Calculated properties

Q: What does r2SCAN molecular dynamics give for the recoil ejection of I from the surface of Si(111), with one H on each top Si atom, then modified (H replaced by I: 0.9 per nm²) (kick along the outward normal to the I atom, which has 1 I-Si bond to the surface and is outermost, 1.15 nm² cell at 0 K) (remark: this method missed its lab check on differences between elements' cohesive energies)?
A: The threshold recoil energy is 4.09 eV and the ratio of the threshold recoil energy to the frozen-atom removal energy is 1.32.